Computed values

Compound, Symmetry, Case, Functional, Result
tetragonal dititanium nitride, No. 136, Ni hopping between interstitial positions, r²SCAN, "magnetic moment of Ni in the lowest-energy state 0.0 Bohr magnetons; defect-induced volume change upon relaxation, lowest-energy state 9.4 Å³; shortest Ni–Ti interatomic distance in the most stable configuration 2.19 angstrom; shortest Ni–N interatomic distance in the most stable configuration 2.64 angstrom"
cubic elemental rhodium, No. 225, "Ni solute atom at the (111) surface, unreconstructed, with the B step (close-packed, with a triangular microfacet), on the vicinal (332) surface with terraces 12.3 Å wide, one Ni per 8.0 Å of step, with Ni as an adatom on the terrace, in an fcc hollow", GGA-PBEsol, local magnetic moment on Ni 0.1 Bohr magnetons